| formula | functional | change in vacuum level upon adsorption of the 2D material [eV] |
|---|---|---|
| monolayer ZrNCl on Pd(110) | r²SCAN+rVV10 | -0.221 |